DFT results

- hexagonal Ba5Er2Al2ZrO13 [P63/mmc]: r²SCAN (remark: 4f levels left out) gap slope with pressure 8.8 meV/GPa, calculated gap slope with log volume -1.00 eV, calculated least direct gap slope with log volume -1.00 eV, hydrostatic bulk modulus 114 GPa
- monoclinic BiZnVO5 [P21/c]: r²SCAN gap slope with pressure -2.3 meV/GPa, calculated gap slope with log volume 0.17 eV, calculated least direct gap slope with log volume 0.03 eV, hydrostatic bulk modulus 72.4 GPa
- C4H6BCrF5N2 [C2/c]: r2SCAN+rVV10 gap slope with pressure -51.6 meV/GPa, calculated gap slope with log volume 0.69 eV, calculated least direct gap slope with log volume 0.70 eV, log moment slope with log volume 0.03, hydrostatic bulk modulus 13.4 GPa
- CoGaV3Se8 [R3m]: r²SCAN gap slope with pressure 2.6 meV/GPa, calculated gap slope with log volume -0.16 eV, calculated least direct gap slope with log volume -0.12 eV, log moment slope with log volume 0.83, hydrostatic bulk modulus 60.6 GPa